DFT results

The In-vacancy pair (In_{Si}–V_{Si}) in diamond cubic Si (space group Fd-3m, no. 227) (total spin moment of 2 μB in the -1 charge state and 1 μB in the -2 charge state) was studied in HSE (remark: it has rearranged away from the named sites; the spin is unsure), where its mass-weighted displacement ΔQ between the charge states (-1/-2) equals 0.77 amu^½ Å and its largest displacement of an atom between the charge states (-1/-2) equals 0.04 Å. A C atom (in CH3Ga; bonded to 3 H and Ga) of reacted GaMe3 (split into CH3Ga (on Ru) and 2 × CH3 (on Ru)) on O(2×2)/Ru(0001) surface with hcp-site O at 1/4 ML coverage (θ = 0.99 nm⁻²) was studied in r²SCAN on r²SCAN+rVV10 geometries (remark: other products may be lower), where its Bader charge of C (ground state) equals -0.43 e, its Bader charge of C (with the core hole, counting its charge) equals -1.21 e and its adsorbate's gain of Bader electrons with the core hole (which overstates the charge transfer) equals 0.81. the Σ77 (8-23)[11-2] symmetric tilt grain boundary in bcc W was studied in PBEsol+SOC + Landauer transport (remark: the same calculation in r2SCAN missed its lab check), where its specific resistance equals 1.73 fΩ m², its mean electron reflection probability equals 58.0 % and its Landauer conductance per area equals 0.3354 ×10¹⁵ S/m². Mg on the Al site (Mg_{Al}) in α-Al2O3 (defect charge -1, conc. 1E20 cm-3, w/o free-carrier scattering, directional avg.) was studied in PBEsol (partly with r²SCAN force constants) + T-matrix and Boltzmann transport (remark: the same calculation in r2SCAN missed its lab check on dopants that give free carriers; the defect's scattering is probably a little low), where its reduction of the lattice thermal conductivity at 300 K equals 3.7 % and its added thermal resistivity at 300 K equals 1.1 m K/kW. the surface reaction Al(N(CH3)2)3Cl(ads) → Al(N(CH3)2)2Cl(ads) + N(CH3)2(ads) on aluminum-terminated RuAl(100) was studied in optB88-vdW//rev-vdW-DF2 (remark: this method puts whole depositions too far uphill), where its reaction energy (each species adsorbed separately) equals -0.09 eV. Within r²SCAN-D4//ωB97X-D3(BJ), the gas-phase dissociative ionization e⁻ + Ru(PhEt)(cod) → Ru(cod) + PhEt⁺ + 2 e⁻ (PhEt: ethylbenzene, cod: 1,5-cyclooctadiene) (remark: not checked against measurements) is found to have a thermochemical threshold energy at 0 K of 10.98 eV. Within transition-state theory on ωB97M-V//r²SCAN+rVV10, the reaction N-H* + SiH2I2 → N-SiH2I* + HI on amorphous Si3N4 with 4.3 NH2 and 4.3 NH per nm² (1.16 nm² cell, gas at 10 Pa) (remark: r2SCAN+rVV10 missed its lab check on sticking probabilities; its edge-sharing tetrahedra may be unusually reactive; one patch of a glass that a learned potential made; the slab has a lower form) is found to have a log10 of the reaction probability per collision (250 °C) of -1.3. antipolar orthorhombic Pbca ZrO2 with a silicon cation fraction of 6.25% (εxx = εyy = 0% referred to the polar phase's (111) plane, this phase's own lowest-energy orientation, one SQS realization, Zr30Si2O64) was studied in r²SCAN+rVV10, where its mean Bader charge of Si equals 3.27 e, its mean Bader charge of Zr equals 2.69 e and its mean Bader charge of O equals -1.36 e.